First-principles data

## β-CNb2, Lu_{Nb}, 1 out of 18
PET-OMat-S (machine-learned potential) results
energy of substitution: 0.58 eV

## GaPt4Sr2Zn3 (C222), Al_{Zn} (4-fold site), 1 out of 9
r²SCAN results
energy of substitution: -0.74 eV

## beta-InSe (P63/mmc), Hg substituting for In, 1 in 16
LAK results
remark: doubtful: it includes the strain energy of another functional's geometry
energy of substitution: 2.00 eV

## CaNiSi2 (C2/c), As_{Si} (4-fold site), 1 out of 16
r²SCAN results
energy of substitution: -0.05 eV